Simulation summary

Ga2CdNa in Fm-3m was studied in r2SCAN+D4 (remark: doubtful: the cell and its end members may not have kept one structure), where its energy of mixing from NaCd3 and NaGa3 in the Fm-3m structure equals 30.19 meV/atom.